N_O in a-InGaZnO4 (at an O site originally bonded to Ga at 1.82 Å, In at 2.10 Å, In at 2.11 Å) was studied in HSE06 (relaxed in HSE06) (remark: a learned potential made the glass; not checked against measurements, and a related check on crystals missed; one site in one model), where its (0/+) level's depth below the conduction band minimum equals 1.39 eV, its (-/0) level's depth below the conduction band minimum equals 0.20 eV, its (-/+) level relative to the valence band maximum equals 1.63 eV, its (0/+) level relative to the valence band maximum equals 1.03 eV and its (-/0) level relative to the valence band maximum equals 2.23 eV. Within HISS, amorphous indium zinc oxide (In:Zn = 1:5) with self-trapped holes forming a peroxide defect of charge +2 (on atoms within a few Å of an O site at the top of the valence band, originally bonded to Zn at 1.97 Å, Zn at 1.98 Å, Zn at 2.09 Å, In at 2.10 Å) (remark: a learned potential made the glass; not checked against measurements, and a related check on crystals missed; one site in one model) is found to have a (0/2+) level's depth below the conduction band minimum of 1.88 eV and a (0/2+) level relative to the valence band maximum of 1.15 eV. nitrogen incorporated in place of oxygen in an amorphous oxide of In, Ga and Zn in the atomic ratio 1:1:2 (mean over sites) was studied in HISS (remark: a learned potential made the glass; not checked against measurements, and a related check on crystals missed; a single hole may be bound too weakly), where its (0/+) level's depth below the conduction band minimum equals 1.62 eV, its (-/0) level's depth below the conduction band minimum equals 1.33 eV, its (0/+) level relative to the valence band maximum equals 1.78 eV and its (-/0) level relative to the valence band maximum equals 2.08 eV. Within HISS, amorphous indium gallium zinc oxide (In:Ga:Zn = 1:3:6 in atomic ratio) with interstitial hydrogen (mean over sites) (remark: a learned potential made the glass; not checked against measurements) is found to have a charge transition level ε(+1/-1) below the CBM with the -1 state restricted to the hydride of -0.25 eV.